SCAN run on GaAlP2 (Pmn21) (remark: doubtful: it includes the strain energy of another functional's geometry) finished: ΔE_f = -0.60 eV per atom
DFT (PBEsol) run on monoclinic NiCo₂Cl₅Br (Cm) finished: highest spin magnetic moment among all atomic sites = 2.428 μB
PET-MAD-S 1.6 (machine-learned potential) run on monoclinic ordered Zr₀.₂Ti₀.₈N (C2/m), (100) facet, d_slab = 8.8 Å finished: surface energy = 2.79 J m-2
PET-OMat-S (machine-learned potential) run on tetragonal CoNiSi₄ (cobalt nickel silicide) (P4/mmm) finished: V/N = 12.9 Å^3/atom
GFN1-xTB (tight binding) run on cubic ordered Sn₀.₃₇₅Si₀.₁₂₅Ge₀.₅ (P-43m) finished: bulk modulus B = 69 GPa
rev-vdW-DF2 run on trigonal NbBiCl (niobium bismuth chloride) (P3m1), isolated sheet, thickness of 2 layers finished: cleaving energy = 0.35 J m-2
SCAN run on rhombohedral ordered Mg₀.₂Zn₀.₈S (R3m) (remark: doubtful: it includes the strain energy of another functional's geometry) finished: ΔE_f = -1.09 eV per atom
DFT (PBE) run on tetragonal ordered Sr₀.₅Ca₀.₅TiO₃ (I-42m), (100) facet, d_slab = 5.4 Å finished: EA = 2.12 eV